Calculated properties

compound  system  method  longest Sc-N bond length in the adsorbate [angstrom]  intra-adsorbate C–N bond length [angstrom]
Sc(N(CH3)2)3 adsorbed on Al/Sc-terminated Al3Sc(111) precovered with 5.4 C2H5 per nm²  2.03 nm² cell  rev-vdW-DF2  2.03  1.45